Calculated properties

According to transition-state theory on HSE06-D3(BJ)//r²SCAN+rVV10, the etch step (*Ge)(*GeH)Ge(OH)2 + HF(g) → (*Ge)GeF(OH)2 + *GeH2 (HF breaking the Ge-Ge chain bond; once the site has reacted with 1 H2O) on Ge(110) with a monolayer of H (one on each outermost Ge atom) (simulation box with 1.36 nm² in-plane area) (remark: r2SCAN+rVV10 missed its lab check on barriers; a higher saddle may lie on the way) has a log10 of the forward rate per vacant site (s⁻¹) from the gas at a reactant partial pressure of 1 Torr and 25 °C of -18.7, a log10 of the forward rate per vacant site (s⁻¹) from the gas at a reactant partial pressure of 1 Torr and 250 °C of -9.5, a log10 of the forward rate per vacant site (s⁻¹) from the gas at a reactant partial pressure of 1 Torr and 600 °C of -4.5, a base-10 logarithm of the first-order rate constant in s⁻¹ for reaction of the adsorbed reactant at 25 °C of -17.9, a base-10 logarithm of the first-order rate constant in s⁻¹ for reaction of the adsorbed reactant at 250 °C of -4.8 and a base-10 logarithm of the first-order rate constant in s⁻¹ for reaction of the adsorbed reactant at 600 °C of 2.2.